Cd7Se3Te4 [R3m], Br substituting for Te (site 1 of 4), 1 in 12 | MS1 | calculated widest gap in the density of states around E_F 0.262 eV | calculated E_LUMO − E_HOMO 0.000 eV
NbMo2Pt2Si6 [Cm] | OFR2 (remark: doubtful: it includes the strain energy of another functional's geometry) | E_f -0.32 eV per atom